DFT results

Calculations on monoclinic TaNb2CN2 [C2] (biaxially strained by +3.6% in the (100) plane) with DFT-PBEsol (remark: doubtful: the k-mesh, or the interpolation on it, may be too coarse) yield a DOS near EF (about ±0.2 eV) of 0.436 states/eV per atom.
With DFT (LDA), we obtain for trigonal ordered Ta0.5Nb0.5P [P-3m1] a DOS near EF (about ±0.2 eV) of 0.505 states/eV per atom.
With DFT-PBE, we obtain for tetragonal InGa2SbN4 [P-42m] a DOS near EF (about ±0.2 eV) of 0.175 states/eV per atom.
With DFT-PBE, we obtain for tetragonal BaFe2ZrO6 [P4/mmm] a DOS near EF (about ±0.2 eV) of 0.544 states/eV per atom and a spin polarisation near the Fermi level of -54.90 %.
Calculations on hexagonal SbVBi2I2 [P-6m2] (using the SbTaBi2I2 cell parameters) with DFT (LDA) yield a DOS near EF (about ±0.2 eV) of 0.937 states/eV per atom, a spin polarisation near the Fermi level of 3.93 % and a largest single-site spin moment (m_max) of 1.652 μ_B.
With DFT-PBEsol, we obtain for hexagonal WVS4 [P-6m2] (sheared by +3% between the [0001] and [11-20] axes) a DOS near EF (about ±0.2 eV) of 0.417 states/eV per atom, a spin polarisation near the Fermi level of -22.84 % and a largest single-site spin moment (m_max) of 0.420 μ_B.
Calculations on HfZrV2Si4 [Pmm2] with DFT-PBE yield a DOS near EF (about ±0.2 eV) of 0.494 states/eV per atom.
Measurements on MnPt3 (Pm-3m) find an ordered moment of 3.6 μB (Cu3Au type, for Mn, 77 K, neutron diffraction and magnetization). With DFT-PBEsol, we obtain for L12 MnPt3 a DOS near EF (about ±0.2 eV) of 0.803 states/eV per atom, an average Fermi velocity of 4.112 10⁵ m/s, a spin polarisation near the Fermi level of 28.35 % and a largest single-site spin moment (m_max) of 3.670 μ_B.
With DFT (LDA), we obtain for tetragonal copper(II) selenide [P4/nmm] a DOS near EF (about ±0.2 eV) of 0.670 states/eV per atom and an average Fermi velocity of 4.808 10⁵ m/s.
Calculations on Ni3In2PBr [R3m] with WC yield a DOS near EF (about ±0.2 eV) of 0.466 states/eV per atom.
Calculations on cubic lanthanum monoselenide [Fm-3m] (using the LaTe cell parameters) with DFT (LDA) yield a DOS near EF (about ±0.2 eV) of 0.881 states/eV per atom and an average Fermi velocity of 4.829 10⁵ m/s.
With DFT-PBEsol, we obtain for monoclinic Co6Pd [C2/m] (biaxially strained by -3% in the (100) plane) a DOS near EF (about ±0.2 eV) of 1.060 states/eV per atom, a spin polarisation near the Fermi level of -68.94 %, a largest single-site spin moment (m_max) of 1.664 μ_B and a half-trace of the in-plane stress tensor (compression negative) of -10.66 GPa.
Calculations on hexagonal MnFe3 [P-6m2] with DFT (LDA) yield a DOS near EF (about ±0.2 eV) of 1.164 states/eV per atom and an energy relative to the C2/m phase of -86.76 meV atom⁻¹.
Calculations on Pt6BiSb [I4mm] with DFT-r2SCAN (remark: doubtful) yield a DOS near EF (about ±0.2 eV) of 0.205 states/eV per atom.
Calculations on trigonal Ge2Au2Te5 [P-3m1] with r2SCAN+rVV10 (remark: doubtful) yield a DOS near EF (about ±0.2 eV) of 0.392 states/eV per atom.
Calculations on orthorhombic Cu6SnSb [Pmm2] with DFT-PBE yield a DOS near EF (about ±0.2 eV) of 0.222 states/eV per atom.